[vdW-DF3-opt2] HgCd2Te3 [P3m1], neutral Hg vacancy (V_Hg) (site 1 of 2), vs. pure elements, 36 atoms/cell (remark: doubtful: it includes the strain energy of another functional's geometry): formation energy = 1.4 eV
[DFT (r2SCAN)] Ag4Sn3Se8 [R-3m], neutral Sn vacancy, 30-atom cell, from the pure elements: formation energy = 2.3 eV